First-principles data

Compound & Space group & Functional & Remark & Result \\
\hline
Ba2RuHgO6 & No. 225 & LAK & - & net magnetization 0.20 μB/atom \\
Ag3O2 & No. 166 & r2SCAN & - & bulk modulus B 45 GPa \\
CdSnBe2Te4 & C2 & PET-MAD-S 1.6 (machine-learned potential) & without LO-TO splitting & ω_max(Γ) 454 cm-1 \\
Ag5Cu3 & Amm2 & r2SCAN-L & doubtful: it includes the strain energy of another functional's geometry & E_f 0.07 eV per atom \\